Mo atom dissolved interstitially in amorphous GeSe, charge q = +1, EF − E_VBM = Eg/2, mean of the per-cell minimum-energy sites / HSE06 on r2SCAN geometries (remark: not checked against measurements; a learned potential made the glass; an electronic state is unsure) / solution energy (against a free Mo atom): -4.84 eV
silicon-rich hydrogenated amorphous silicon nitride (SiN:H) with 13% H (modelled as Si52N56H16), reaction Si-N + HCl → Si-Cl + H-N of one molecule with one Si-N bond, at one 1.78 Å bond picked for a low transition state, with the attacked Si bonded to 3 N and 1 Si, and the leaving N to 3 Si at angles of 103° and 113° to the bond / r2SCAN+rVV10 (remark: this method missed its lab check on reaction energies; the glass is a bond-switching model; the attacked bond doesn't fully break) / free energy of reaction (each gas at 1 bar, 25 °C): -0.19 eV / free energy of reaction (each gas at 1 bar, 400 °C): 0.40 eV / free energy of reaction (each gas at 1 bar, 900 °C): 1.16 eV
amorphous InGaZnO4 with a surface OH density of 6.9 nm⁻², surface O atom (bonded to H and In, and to Al of the adsorbate; 0.7 Å above the adsorbate-free surface's top heavy atom) beside the adsorbed product of the step O-H* + O-AlCl2* → (O)2AlCl* + HCl (earlier: AlCl3 monomer binds at O-H and loses Cl as HCl), areal coverage of 0.86 per square nanometer / PBEsol ΔSCF on r2SCAN+rVV10 geometries (remark: its lab check passed, but had no case like this; one small patch, and a learned potential made the glass; the surface is metastable, as it has a lower form; the product may have lower forms) / core-level O 1s binding energy (from the vacuum level of the adsorbate-free surface, calibrated to one measured line): 536.73 eV / core-level O 1s binding-energy shift (relative to the substrate's own line): 2.09 eV
unsupported (110) slab of rutile TiO2 (space group P42/mnm) containing 6 cation layers, 2x1 cell, bare film, Ce-doped at 1 Ti sites, cell area 38 Å², dopants in the 2nd cation layer / r2SCAN+rVV10 (remark: this method missed its lab check) / segregation energy from the film's middle (negative if favorable): -0.089 eV per Ce
formation of [Zr(C6H10NO4)(OH)(H2O)2] from [Zr(OH)4(H2O)2] and C6H13NO4 in aqueous solution with release of 3 H2O, ligand, in any protonation state: bicinate / PBE0-D3(BJ)/SMD//B3LYP-D4 with 12 explicit outer waters (remark: not checked against measurements, and ωB97M-V/SMD's mean absolute error on binding constants is 2.5 log units) / log10 of the equilibrium constant at 25 °C: 9.3
pristine Co(0001) surface, reaction NMe2* + H* → HNMe2 (ligand's removal by adsorbed hydrogen; following HNMe2 → NMe2* + H*), surface cell area 0.84 nm² / rev-vdW-DF2//r2SCAN+rVV10 (remark: not checked against measurements) / reaction energy (to the separated products): 1.03 eV / reaction energy (to the adsorbed products, before desorption): -0.05 eV / desorption energy of the gaseous product: 1.07 eV
cubic Ag (Fm-3m), vacancy-trapped nitrogen, equilibrated vacancies, P_NH3 = P_H2 = 1 bar, provided no compound phase forms / RPBE on rescaled r2SCAN geometries (remark: not checked against measurements; a site further from the vacancy may bind it more) / log10 of the solubility in N atoms per host atom (100 °C): -58.5 / log10 of the solubility in N atoms per host atom (400 °C): -31.3 / log10 of the solubility in N atoms per host atom (800 °C): -18.4
rutile SnO2, Rh_Sn center, most favourable atomic arrangement for each defect charge / DD-r2SCAN (remark: not checked against measurements) / transition level above valence band (+1/0): 1.39 eV / pressure coefficient of the transition level's height above the valence band (+1/0): 7 meV/GPa / pressure coefficient of the transition level's depth below the conduction band (+1/0): 47 meV/GPa
BiSbTe3 (P2/m), Au on Bi's site, an ordered alloy, with the pure elements as reservoirs / rev-vdW-DF2 with HSE06 band edges (remark: an unsure finite-size correction; not checked against measurements) / formation energy with Fermi level in mid gap: 0.83 eV / most stable charge with Fermi level in mid gap: -2 e
the reaction Al(C2H5)3* → Al(C2H5)2* + C2H5* on Al-terminated γ-TiAl(110) precovered with 17.5 F per nm², 1.37 nm² cell / RPBE//rev-vdW-DF2 (remark: the layer has a lower arrangement that the search missed; the barrier may be too high, as the path starts above the reactants' lowest state; the surface itself rearranges; the search may have missed a lower arrangement of the layer; may include a further rebuilding of the surface; any barrier to entering the layer is left out) / energy of the transition state relative to the gas-phase reactant: 0.79 eV
bare bixbyite Y2O3(111), reaction Y* + 3 HCl(g) + 2 PMe3(g) → Y vacancy holding 3 H + YCl3(PMe3)2(g) at a top Y atom (originally bonded to 5 O), 1.94 nm² cell / ωB97M-V//r2SCAN+rVV10 (remark: not checked against measurements) / overall reaction energy per atom removed: -2.60 eV
Al2MgO4 spinel (Fd-3m), Mn_i center / r2SCAN with HSE06 band edges (remark: a lower state may be missing; less sure for a partly filled d or f shell; an unsure finite-size correction; the host's gap may be too narrow) / transition level above valence band (+4/+3): 1.39 eV / transition level below conduction band (+4/+3): 5.79 eV / transition level above valence band (+3/+2): 2.28 eV / transition level below conduction band (+3/+2): 4.90 eV
cubic BN (F-43m), (H_i + Mg_B) complex, charge +1, spin 1/2, about Cs symmetry, nucleus: B with 4 N at 1.52 to 1.57 Å, 1.52 Å from the atom with the most spin / DD-PBE0 on HSE06 geometries (remark: probably depends on the cell's size) / isotropic ¹¹B hyperfine coupling a: -14.5 MHz / axial ¹¹B hyperfine coupling b (A∥ = a + 2b): -1.10 MHz / quadrupole coupling eQVzz/h of ¹¹B: 0.31 MHz / net spin on the atom (in its Voronoi cell): -0.004 electrons
C_i near the interface of nitrided SiO2 with polar-face 4H-SiC, 5.5 Å into the amorphous SiO2 from interface 1, the Si face, (0001), of 4H-SiC against nitrided SiO2, bonded to 1 O + 1 Si at charge +2, bonded to 1 O + 2 Si at charge -1 / HISS (remark: one site in one model; a metastable level in HSE06; includes a wider rearrangement of the stack; the same calculation in HSE06 missed its lab check) / transition level above valence band of 4H-SiC (+2/+1): 1.01 eV / transition level above valence band of 4H-SiC (+1/0): 0.57 eV
cubic NbN (Fm-3m), (111) biaxial tension, equal in-plane strains, zero out-of-plane normal stress / r²SCAN (remark: in r2SCAN the structure is unstable, or nearly so, even before it's strained) / strain normal to the plane (at 0.8% biaxial strain): -1.1 % / strain normal to the plane (at 2% biaxial strain): -2.4 % / strain normal to the plane (at 4% biaxial strain): -4.4 % / strain normal to the plane (at 6% biaxial strain): -6.3 % / strain normal to the plane (at 8% biaxial strain): -8.2 % / strain normal to the plane (at 10% biaxial strain): -10.4 %
monoclinic HfO2 (P21/c), Ba on Hf's site next to Ti on Hf's site, charge -1, spin 1/2, about C1 symmetry / HSE06 (remark: this charge is never the stable one) / net spin on all the Ba atoms: 0.01 electrons / net spin on all the Hf atoms: -0.02 electrons / net spin on all the O atoms: 1.02 electrons / net spin on all the Ti atoms: -0.01 electrons
oxygen interstitial near the interface between orthorhombic Hf0.5Zr0.5O2(100) and amorphous SiO2, 4.8 Å from interface 1 in a-SiO2, bonded to 2 Si for q = 0 and to 2 Si for q = -2 / HSE06 (remark: one site in one model; a metastable level; the defect moves or rebonds away from this site; its depth differs with its charge; this method missed its lab check) / vertical level above valence band of orthorhombic Hf0.5Zr0.5O2 (charge -1 to -2): 5.16 eV / relaxation energy after the vertical transition (charge -1 to -2): 2.08 eV / vertical level above valence band of orthorhombic Hf0.5Zr0.5O2 (charge -2 to -1): 1.42 eV / relaxation energy after the vertical transition (charge -2 to -1): 1.65 eV / mass-weighted displacement ΔQ between the charge states (-1/-2): 2.9 amu^½ Å
SiH3Cl* → SiH3* + Cl* step on Si-terminated TaSi2(10-12) at a N(CH3)2 precoverage of 3.9 nm⁻², 1.53 nm² surface supercell / r2SCAN+rVV10//rev-vdW-DF2 (remark: the same calculation in rev-vdW-DF2 missed its lab check on clean surfaces' barriers; the layer rearranges into a higher form than its reference, and a lower one may exist; it binds differently on the clean surface) / energy of the transition state less that on the clean surface, both relative to the gas: 1.41 eV
amorphous In-Ga-Zn oxide (In:Ga:Zn = 10:1:1), O atom (bonded to 2 In and 1 Ga; 2.85 Å from the defect) at an O vacancy with one H 3.3 Å away (charge -1; as H on metal; the missing O was bonded to 2 Ga and 1 Zn; the metals nearest to the vacant site are Ga at 1.6 Å, In at 2.0 Å, Ga at 2.2 Å, Zn at 3.3 Å and In at 3.7 Å) / HSE06 on r2SCAN geometries (remark: such values missed their lab check; a learned potential made the glass; it may ionize in a larger cell; metals trap two of the electrons, and in HSE06 such forms are almost never as stable as charge +1; includes a lasting rearrangement of the glass) / quadrupole coupling C_Q of ¹⁷O: 6.04 MHz
aqueous-phase H3PO4 attack cleaving the Hf–N linkage of the HfF3-NH2 cluster representing an oxidized hafnium nitride surface, 3 additional explicit waters, etchant concentration 1 mol/L, via initial coordination of the entering group to the metal / ωB97M-V/SMD//B3LYP-D4 (remark: this method missed its lab check; includes the metal's uptake of water; the metal may hold too few waters) / Gibbs energy of the reactant complex relative to the separated reactants (25 °C): -163.4 kJ/mol / Gibbs energy of the first transition state relative to the separated reactants (Hf-O forms, 25 °C): -141.1 kJ/mol / Gibbs energy of the intermediate relative to the separated reactants (with the bond whole and a new group other than water on the metal, 25 °C): -193.4 kJ/mol / Gibbs energy of the second transition state relative to the separated reactants (Hf-N breaks, 25 °C): -145.0 kJ/mol / Gibbs energy of the product complex relative to the separated reactants (25 °C): -211.1 kJ/mol
cubic BAs (F-43m), under hydrostatic tension / HSE06 on r2SCAN geometries (remark: not checked against measurements) / ideal hydrostatic tensile strength (estimated at r2SCAN's peak strain): 25.2 GPa
monoclinic ZrO2 (P21/c), (Ti_Zr + Mg_Zr) complex, charge -1, spin 1/2, about C1 symmetry, nucleus: O with 3 Zr at 2.03 to 2.18 Å, 2.93 Å from the atom with the most spin / PBEsol on HSE06 geometries (remark: this charge is never the stable one) / isotropic ¹⁷O hyperfine coupling a: -2.33 MHz / axial ¹⁷O hyperfine coupling b (A∥ = a + 2b): -6.27 MHz / quadrupole coupling eQVzz/h of ¹⁷O: -0.89 MHz / net spin on the atom (in its Voronoi cell): 0.039 electrons
ordered Hf0.5Zr0.5O2 (Pc), (Sr_Hf + Sr_Hf) complex, polar orthorhombic phase, Hf and Zr in alternate (001) planes, charge -1, spin 1/2, about C1 symmetry, nucleus: Zr with 7 O at 2.03 to 2.38 Å, 2.11 Å from the atom with the most spin / HSE06 (remark: this charge is never the stable one; the isotropic part is numerically unsure by about 3 MHz; the isotropic part lacks core polarization) / isotropic ⁹¹Zr hyperfine coupling a: 14.7 MHz
a shorted capacitor of wurtzite Al0.67Sc0.33N (0001) between Mo(110) electrodes, 8 cation planes thick, ordered alloy with zigzag chains of the rarer cation, bcc Mo strained to fit the film, abrupt single-domain model, with Al in place of the metal of the electrode's first plane at its top interface, polarized toward the top interface, at the interface that the polarization points away from / r2SCAN+rVV10 (remark: not checked against measurements; an electrode reconstructed) / areal density of contacts from the film's N to the electrode's Mo: 19.3 per nm² / shortest length of contacts from the film's N to the electrode's Mo: 2.06 Å / mean length of contacts from the film's N to the electrode's Mo: 2.33 Å / areal density of contacts from the film's Al to the electrode's Mo: 13.3 per nm² / shortest length of contacts from the film's Al to the electrode's Mo: 2.66 Å / mean length of contacts from the film's Al to the electrode's Mo: 2.92 Å
pseudomorphic Si0.5Ge0.5/Si(001), Si vacancy (charge -2; 0.7 Å into the Si0.5Ge0.5 from the interface; nearest its centre are Si at 1.7 Å, Ge at 2.0 Å and Si at 2.0 Å) in a stack / PBEsol on HSE06 geometries (remark: atoms' shifts narrowly missed their lab check; one small model of the interface) / initial-state Si 2p binding-energy shift caused by the defect (one atom 1.7 Å from the defect's centre): 0.23 eV / initial-state Ge 2p binding-energy shift caused by the defect (one atom 2.0 Å from the defect's centre): -0.79 eV / initial-state Si 2p binding-energy shift caused by the defect (one atom 2.0 Å from the defect's centre): -0.14 eV / initial-state Ge 2p binding-energy shift caused by the defect (one atom 2.1 Å from the defect's centre): -1.04 eV / initial-state Ge 2p binding-energy shift caused by the defect (one atom 3.5 Å from the defect's centre, the lower in value of 2 sorts there): -0.41 eV / initial-state Ge 2p binding-energy shift caused by the defect (one atom 3.5 Å from the defect's centre, the higher in value of 2 sorts there): -0.29 eV
YF3(010), ligand transfer F* + Sn(acac)2 → acac* + SnF(acac), which hands acac to a top Y atom (originally bonded to 8 F), surface unit cell of 1.66 nm² / r2SCAN+rVV10 / zero-point correction to the activation barrier (from an intermediate): -0.01 eV / zero-point correction to the transition-state energy (relative to the separated reactants): -0.02 eV / zero-point correction to the adsorption energy before reaction: -0.01 eV / zero-point correction to the reaction energy (from the separated reactants to the separated products): -0.01 eV
2H-MoTe2 (P63/mmc) with N on 2.08% of the Te sites (5.4×10²⁰ cm⁻³), bulk layered crystal, periodic array of neutral dopants, at the undoped r2SCAN+rVV10 lattice, no spin-orbit coupling / LAK on r2SCAN+rVV10 geometries (remark: not checked against measurements; its carriers are neither clearly free nor bound; the valence band edge is ill-defined) / calculated mean energy of the minority-spin impurity band in the gap (above the valence band edge): 0.34 eV / calculated bottom of the minority-spin impurity band in the gap (above the valence band edge): 0.28 eV / calculated top of the minority-spin impurity band in the gap (above the valence band edge): 0.40 eV / filling of the minority-spin impurity band in the gap: 3 % / share on N of the minority-spin impurity band in the gap: 8 % / share on N's neighbors of the minority-spin impurity band in the gap: 13 %
cubic AlAs (F-43m), Si_Al substitutional defect at a 30° Shockley partial with Al core, Burgers vector 1/6⟨112⟩, line along ⟨110⟩, glide plane (111), core structure: glide set, with its core atoms paired along the line, one defect per 16.1 Å of line / r²SCAN (remark: this method missed its lab check in Si; includes the potential of a charged line, which depends on the cell) / binding energy to the dislocation (positive if they attract, charge +1): 1.10 eV
otherwise H-terminated Ge(110), band of the Ge-H stretch of GeH bonded to three Ge (one mode per cell) beside the reacting site before the step GeH4(g) → GeH3* + H* (at two bonded surface atoms (bare Ge and bare Ge)), 1.4 nm² supercell / rev-vdW-DF2 / harmonic wavenumber: 1924 cm-1
gas-phase dissociation MoO2Cl(NMe2) → MoOCl(NMe2) + O / CCSD(T)//ωB97X-D3(BJ) (remark: not checked against measurements; some of this molecule's thresholds have a large triples correction; a ground state's spin is unsure) / bond dissociation energy at 0 K: 6.69 eV
amorphous In-Ga-Zn oxide (In:Ga:Zn = 1:3:2), O atom (bonded to 1 In, 1 Ga and 2 Zn; 3.69 Å from the defect) at an O vacancy (charge 0; the missing O was bonded to 3 Ga; nearest metals Ga at 1.6 Å, Ga at 2.5 Å, Zn at 2.6 Å, Ga at 2.6 Å and Ga at 3.3 Å) / HSE06 on r2SCAN geometries (remark: such values missed their lab check; a learned potential made the glass) / quadrupole coupling C_Q of ¹⁷O: 3.83 MHz
rutile TiO2, Co_Ti center, charge +1, spin 1, about C1 symmetry, nucleus: O with 3 Ti at 1.93 to 1.98 Å, 2.81 Å from the atom with the most spin / DD-PBE0 on HSE06 geometries (remark: this charge is never the stable one) / isotropic ¹⁷O hyperfine coupling a: -1.57 MHz / axial ¹⁷O hyperfine coupling b (A∥ = a + 2b): -1.82 MHz / quadrupole coupling eQVzz/h of ¹⁷O: 1.61 MHz / net spin on the atom (in its Voronoi cell): 0.020 electrons